HSE06 gives HfHg₃O₂F₆ (No. 166) a calculated band gap Eg of 2.45 eV. r2SCAN gives Ir₄Ba₃Ge₄ (No. 217) an ε2 at 0.5 eV excluding the intraband (Drude) term of 40, an ε2 at 0.75 eV excluding the intraband (Drude) term of 21, an ε2 at 1 eV excluding the intraband (Drude) term of 9.9, an ε2 at 1.25 eV excluding the intraband (Drude) term of 19, an ε2 at 1.5 eV excluding the intraband (Drude) term of 17 and an ε2 at 2 eV excluding the intraband (Drude) term of 14. r2SCAN+rVV10 predicts that C₄H₉N₉O₅ (No. 2) has an electron effective mass for density of states calculations of 16 m₀, a CB effective density of states at room temperature of 1.5e+21 cm^-3, an E_CB2 − E_CB1 of 0.03 eV, an effective mass of holes of 22 m₀, an effective hole mass for density of states calculations of 11 m₀ and a valence band effective density of states Nv at room temperature of 9.8e+20 cm^-3. r2SCAN predicts that Co3CrSe4 (P-43m) has an average on-site plus induced spin moment μs per Co of 2.31 μ_B and an average on-site plus induced spin moment μs per Cr of 2.72 μ_B. r2SCAN+U gives PuCe₃O₄Cl₄ (No. 99) a Ce spin moment magnitude (with SOC) of 0.93 μ_B, a Pu spin moment magnitude (with SOC) of 4.24 μ_B and a total spin magnetization with SOC of 7.82 μB per formula unit. r2SCAN predicts that Au₆CaSr (No. 200) has an ε2 at 0.5 eV excluding the intraband (Drude) term of 24, an ε2 at 0.75 eV excluding the intraband (Drude) term of 32, an ε2 at 1 eV excluding the intraband (Drude) term of 15, an ε2 at 1.25 eV excluding the intraband (Drude) term of 11, an ε2 at 1.5 eV excluding the intraband (Drude) term of 12 and an ε2 at 2 eV excluding the intraband (Drude) term of 9.8. r2SCAN predicts that La₄Ge₂C (No. 64) has a wavelength of the reflectance dip of 700 nm and a R at the reflectance dip of 41 %. r2SCAN predicts that La4Ni3Rh (Pmm2) has an ε2 at 3 eV excluding the intraband (Drude) term of 15 and an ε2 at 5 eV excluding the intraband (Drude) term of 6.5.